First-principles data

[HSE06 on r²SCAN geometries] amorphous In-Ga-Zn oxide (In:Ga:Zn = 2:1:3), In atom (bonded to 6 O; 3.95 Å from the defect) at interstitial H (charge -1; as a hydroxyl; nearest metals Zn at 2.6 Å, Zn at 2.6 Å, In at 2.6 Å, In at 2.8 Å and In at 2.8 Å) (remark: such values missed their lab check, which had only other elements; a learned potential made the glass; it may ionize in a larger cell; metals trap two of the electrons, and in HSE06 such forms are almost never as stable as charge +1; includes a lasting rearrangement of the glass): quadrupole coupling C_Q of ¹¹⁵In = 201 MHz
[r²SCAN with HSE06 band edges] cubic ordered Ga0.75Al0.25P (P-43m), vanadium substituting for gallium, an ordered alloy, in the growth that favours it most, with chemical potentials relative to the elements of -1.02 eV for V and -0.22 eV for Ga (remark: not checked against measurements): formation energy with Fermi level at valence band top (charge +1) = 1.39 eV, formation energy with Fermi level at valence band top (charge 0) = 1.52 eV, formation energy with Fermi level at valence band top (charge -1) = 3.33 eV, formation energy with Fermi level at valence band top (charge -2) = 5.94 eV, formation energy with Fermi level in mid gap = 1.52 eV
[hybrid DFT (HSE06)] ScAl7N8 (Cm), Ir on Sc's site, an ordered alloy: distance from the Ir atom to its nearest neighbour, N (charge -4) = 2.09 Å, displacement of the Ir atom from the lattice site (charge -4) = 0.63 Å
[PW6B95-D3(BJ)//ωB97X-D3(BJ)] homogeneous gas-phase protolytic reaction between MoO2BrI and HI producing MoO2I2 and HBr (remark: the same calculation in ωB97M-V missed its lab check on transition metals' reaction enthalpies): reaction enthalpy at 298 K = 2.2 kJ/mol
[transition-state theory on rev-vdW-DF2//r²SCAN+rVV10] (000-1) face of 4H-SiC with one hydrogen atom bonded to every surface carbon atom, etch step H(g) → H (on the site's own C), with the surface's Si-C (the named bond) parted, which frees CH4 (the first reaction of H• near the C-Si back bond of (*Si)CH3; once the site has reacted with 2 H2), 0.98 nm² cell (remark: r2SCAN+rVV10 missed its lab check on barriers; another bond may react more easily; on the hexagonally stacked one of this polytype's two terraces; semilocal DFT tends to lower or remove radicals' barriers): log10 of the rate of crossing the barrier in s⁻¹ (from the gas at 1 Torr, per free site, 25 °C) = 3.9, log10 of the rate of crossing the barrier in s⁻¹ (from the gas at 1 Torr, per free site, 250 °C) = 4.5, log10 of the rate of crossing the barrier in s⁻¹ (from the gas at 1 Torr, per free site, 600 °C) = 4.9
[harmonic transition-state theory on RPBE//rev-vdW-DF2] decomposition of NH2* to NH* + H* on Ru/Si-terminated RuSi(110) in the CsCl structure type, preloaded with 14.4 Si/nm², 0.97 nm² cell (remark: the surface itself rearranges): log10 of the forward rate constant in s⁻¹ (200 °C) = 3.1, log10 of the forward rate constant in s⁻¹ (300 °C) = 4.5, log10 of the forward rate constant in s⁻¹ (400 °C) = 5.6, log10 of the backward rate constant in s⁻¹ (300 °C, per site at unit coverages) = 4.2
[PBE0-D3(BJ)/SMD//B3LYP-D4 with 12 explicit outer waters] uptake of one C9H7NO molecule by [Hf(OH)4(H2O)2](aq) to produce [Hf(C9H6NO)(OH)3(H2O)](aq) with loss of 2 H2O, ligand, in any protonation state: 8-hydroxyquinolinate (remark: not checked against measurements, and ωB97M-V/SMD's mean absolute error on binding constants is 2.5 log units): log10 of the equilibrium constant at 25 °C = 9.5
[r²SCAN+rVV10] amorphous Y2O3, reaction Y-O + H2 → Y-H + H-O of one molecule with one Y-O bond, at one 2.28 Å bond picked for a low product, with the attacked Y bonded to 6 O, and the leaving O to 4 Y at angles of 89°, 100° and 134° to the bond, in the product (remark: a learned potential made the glass; other bonds change too; the attacked bond doesn't fully break): Bader charge of the attacked Y = 2.17 e, Bader charge of the leaving O = -1.41 e, Bader charge of the molecule's attacking H = -0.68 e, Bader charge of the transferred H = 0.60 e
[PBEsol on HSE06 geometries] zinc-blende Si0.5Ge0.5, manganese substituting for silicon, an ordered alloy, charge +1, spin 1, about Td symmetry, nucleus: Ge with 3 Si at 2.39 Å and 1 Mn at 2.51 Å, 2.51 Å from the atom with the most spin, mean of 4 alike (remark: may be spin-contaminated; the isotropic part lacks core polarization): isotropic ⁷³Ge hyperfine coupling a = 13.5 MHz, axial ⁷³Ge hyperfine coupling b (A∥ = a + 2b) = 3.11 MHz
[DD-PBE0 on HSE06 geometries] orthorhombic HfO2 (Pca21), vacant oxygen site complexed with yttrium substituting for hafnium, charge +2, spin 1/2, on the O site with 3 Hf at a mean 2.10 Å, about C1 symmetry, nucleus: Y with 7 O at 2.17 to 2.82 Å, part of the defect, 2.34 Å from the atom with the most spin (remark: the electron may be partly the host's own): net spin on the atom (in its Voronoi cell) = -0.001 electrons
[DFT (r2SCAN)] amorphous gallium zinc oxide with an atomic Ga:Zn ratio of 1:1, Ga atom (with a share of the trapped electrons; neighbours O at 1.83, 1.87 and 1.92 Å; nearest metal Zn at 2.48 Å; 1.68 Å from the defect) at an O vacancy (charge 0; the missing O was bonded to 1 Ga and 2 Zn; nearest metals Zn at 1.4 Å, Ga at 1.7 Å, Zn at 1.9 Å, Ga at 3.1 Å and Ga at 3.4 Å) (remark: such values missed their lab check; a learned potential made the glass): quadrupole coupling C_Q of ⁷¹Ga = -14.0 MHz, field-gradient asymmetry η = 0.82
[hybrid DFT (HSE06)] zinc-blende CdS, interstitial platinum (remark: a lower state may be missing; spin-orbit coupling matters here, and is left out; less sure for a partly filled d or f shell; this method missed its lab check): transition level above valence band (+2/+1) = 0.31 eV, transition level below conduction band (+2/+1) = 1.80 eV, transition level above valence band (+1/0) = 0.85 eV, transition level below conduction band (+1/0) = 1.26 eV
[HSE06 + transition-state theory with r²SCAN prefactors] interstitial H in amorphous In2O3 (in cells of 150 atoms), 150-atom sample no. 4 (remark: a learned potential made the glass; the activation energy is too high, to judge by measurements on In-Ga-Zn oxides): activation energy of the defect's diffusivity (charge +1, 100 to 400 °C) = 1.22 eV, log10 of the diffusivity's Arrhenius prefactor in cm²/s (charge +1, 100 to 400 °C) = -1.3
[DFT (r2SCAN)] single H atom inserted into amorphous Ti47N33O20, in one cell, at the most stable site, with nearby atoms Ti 1.80, Ti 1.82, Ti 1.93 Å away, without zero-point energy (remark: not checked against measurements; a learned potential made the glass): solution energy at the most stable site (per atom, from H2 gas) = -0.46 eV
[DD-r²SCAN] Si, interstitial carbon complexed with germanium on a lattice site, net spin 1 μB at charge +1 and 0 μB at charge 0 (remark: such values missed their lab check): emission width at 0 K (electron capture at charge +1) = 0.14 eV, emission width at 0 K (hole capture at charge 0) = 0.13 eV
[harmonic transition-state theory on RPBE//rev-vdW-DF2] surface reaction SiBrN(CH3)2(a) → N(CH3)2(a) + SiBr(a) on ZrSi2(021) terminated by Si (cell with c < a < b): log10 of the forward rate constant in s⁻¹ (200 °C) = 6.0, log10 of the forward rate constant in s⁻¹ (300 °C) = 7.0, log10 of the forward rate constant in s⁻¹ (400 °C) = 7.8, log10 of the backward rate constant in s⁻¹ (300 °C, per site at unit coverages) = 2.7
[hybrid DFT (HSE06)] hafnon (HfSiO4), phosphorus substituting for silicon complexed with boron substituting for silicon, in its lowest form at each charge (remark: not checked against measurements): change in formation energy at a hydrostatic volume change of -1.5% (charge 0) = -193 meV, change in formation energy at a hydrostatic volume change of +1.5% (charge 0) = 179 meV, change in formation energy at -2% biaxial strain in the (001) plane (charge 0) = -224 meV, change in formation energy at +2% biaxial strain in the (001) plane (charge 0) = 103 meV, change in formation energy at -1% strain under uniaxial stress along [100] in the most favourable orientation (charge 0) = -46 meV, change in formation energy at +1% strain under uniaxial stress along [100] in the most favourable orientation (charge 0) = 30 meV
[r²SCAN on HSE06 geometries] beta-Si3N4, cadmium substituting for silicon, charge 0, spin 1, about Cs symmetry, nucleus: N with 2 Si at 1.64 to 1.66 Å and 1 Cd at 2.03 Å, 3.41 Å from the atom with the most spin, mean of 2 alike: quadrupole coupling eQVzz/h of ¹⁴N = -1.49 MHz, net spin on the atom (in its Voronoi cell) = 0.070 electrons
[optB88-vdW//rev-vdW-DF2] reaction AlCpI2* → AlI2* + (Cp)* on Al-terminated NiAl(100) (remark: this method puts whole depositions too far uphill; an adsorbate's ring lies on the surface, and has nearly left its metal; an adsorbate has partly split): reaction energy (each species adsorbed separately) = -0.56 eV
[r²SCAN on r²SCAN+rVV10 geometries] α-cristobalite SiO2(101) with 4.9 single silanols per nm², O atom (in C5H5MgO3; bonded to 2 O) of the adsorbed product of the step O-Mg(C5H5)* + O3 → O-Mg(C5H5O3)* (earlier: MgCp2 binds at O-H and loses Cp as CpH), coverage 0.61 per nm² (remark: the product may have lower forms; less sure, as electrons probably drifted into a level that the hole pulls down): Bader charge of O (with the core hole, counting its charge) = 0.00 e, adsorbate's gain of Bader electrons with the core hole (which overstates the charge transfer) = 0.07
[optB86b-vdW on r²SCAN geometries] hexagonal WC (P-6m2), dissolved Y, rich limits set by the pure elements or spontaneous vacancies, ignoring other compounds (remark: the same calculation in r2SCAN missed its lab check; may not be converged with the cell's size; this route is in doubt): equilibrium activation energy of diffusion by W vacancies, from its most stable site (W-rich) = 9.44 eV, equilibrium activation energy of diffusion by W vacancies, from its most stable site (C-rich) = 8.95 eV
[RPBE on r²SCAN geometries] hexagonal TaSi2 (P6222), dissolved Ga, rich limits set by the pure elements or spontaneous vacancies, ignoring other compounds (remark: not checked against measurements): equilibrium activation energy of diffusion as an interstitial, from its most stable site (Ta-rich) = 5.24 eV, equilibrium activation energy of diffusion as an interstitial, from its most stable site (Si-rich) = 4.57 eV
[HSE06 ΔSCF on r²SCAN+rVV10 geometries] monoclinic ZrO2(-111) hydroxylated to 4.5 bridged OH groups/nm², surface Zr atom (bonded to 6 O; 1.4 Å below the adsorbate-free surface's top heavy atom) beside intact adsorbed NH3, coverage 0.75 per nm² (remark: its lab check passed, but had no case like this; its calibration, in a metal, may not carry over; a bond of the surface opens; less sure for a transition metal in a compound): core-level Zr 3d5/2 binding energy (from the vacuum level of the adsorbate-free surface, calibrated to one measured line) = 186.51 eV
[DFT (r2SCAN)] amorphous In-Ga-Zn oxide (In:Ga:Zn = 1:2:1), O atom (bonded to 1 In and 2 Ga at 1.88 to 2.15 Å), defect-free, quenched sample 8 (remark: such values missed their lab check; a learned potential made the glass): quadrupole coupling C_Q of ¹⁷O = -4.15 MHz, field-gradient asymmetry η = 0.57
[r²SCAN+rVV10] hydroxylated wurtzite ZnO(10-10), with 3.0 terminal OH, 3.0 bridging OH and 3.0 H2O per nm², N atom (in C6H18N3Sn; bonded to 2 C and Sn; accepting an H bond from O) of the adsorbed product of the step O-H* + Sn(NMe2)4 → O-Sn(NMe2)3* + HNMe2, coverage 0.75 per nm² (remark: the product may have lower forms): bond length N-C = 1.47 Å, bond length N-Sn = 2.12 Å, hydrogen-bond length from H to its acceptor (accepted from O) = 1.62 Å, height above the adsorbate-free surface's top heavy atom = 1.0 Å
[RPBE//rev-vdW-DF2] Ru(CO)5 adsorbed on Ru(0001) precovered with 7.5 CO per nm², 1.59 nm² cell (remark: the same calculation in rev-vdW-DF2 missed its lab check on clean surfaces; a ligand is bound by another atom than usual; an adsorbed state may be short-lived): adsorption energy (negative if bound) = 0.02 eV
[harmonic transition-state theory on optB88-vdW//rev-vdW-DF2] Al(CH3)2Cl* → Al(CH3)Cl* + CH3* on F-precovered (11.9 nm⁻²) Al/Rh-terminated RhAl(110), 1.01 nm² cell (remark: the same calculation in rev-vdW-DF2 missed its lab check on clean surfaces' barriers; the surface itself rearranges; the layer rearranges into a higher form than its reference, and a lower one may exist; an adsorbed state may be short-lived; it may split as it lands; the layer has a lower arrangement that the search missed; the saddle has no imaginary mode on a rigid slab; may include a further rebuilding of the surface; may be too fast, as any rise to the separated fragments isn't counted): log10 of the forward rate constant in s⁻¹ (200 °C) = 12.2, log10 of the forward rate constant in s⁻¹ (300 °C) = 12.2, log10 of the forward rate constant in s⁻¹ (400 °C) = 12.3
[one-shot HSE06 on r²SCAN+rVV10 orbitals and geometries] free-standing (100) slab of polar orthorhombic (Pca21) Hf0.5Zr0.5O2 with 6 cation layers, polar axis c, Hf and Zr in alternate planes, 1×2 cell, bare, doped with 2 Dy for Hf and 1 O vacancy per 51 Å² cell, dopants in the second cation layer at the face with the lower vacuum level before doping (remark: the same calculation in r2SCAN+rVV10 missed its lab check; the doped film is only metastable; the doped film is only metastable with the dopants in the middle; includes a rearrangement of a face with the dopants in the middle): segregation energy from the film's middle (negative if favorable) = -0.042 eV per Dy
[HSE06 on r²SCAN geometries] amorphous In-Ga-Zn oxide (In:Ga:Zn = 3:2:1), O atom (bonded to 3 In and 1 Ga; 3.09 Å from the defect) (the higher in coupling of 2 such) at interstitial H (charge +1; as a hydroxyl; nearest metals Ga at 2.4 Å, In at 2.6 Å, Ga at 2.7 Å, Ga at 3.1 Å and Ga at 3.2 Å) (remark: such values missed their lab check; a learned potential made the glass; includes a lasting rearrangement of the glass): quadrupole coupling C_Q of ¹⁷O = 3.66 MHz
[RPBE on r²SCAN geometries] trigonal W2C (P-31m), iron substituting for tungsten, rich limits set by the pure elements or spontaneous vacancies, ignoring other compounds (remark: not checked against measurements): solution energy (W-rich, Fe from bulk Fe) = 0.43 eV, solution energy (C-rich, Fe from bulk Fe) = 0.38 eV
[DD-RSH-CAM] rhombohedral BaTiO3, carbon substituting for barium (remark: not converged with the cell's size): transition level below conduction band (+1/0) = 0.30 eV
[HSE06 on r²SCAN geometries] amorphous gallium zinc oxide with an atomic Ga:Zn ratio of 1:2, O atom (bonded to 1 Ga and 3 Zn at 1.97 to 2.00 Å), defect-free, quenched sample 6 (remark: such values missed their lab check; a learned potential made the glass): quadrupole coupling C_Q of ¹⁷O = -2.03 MHz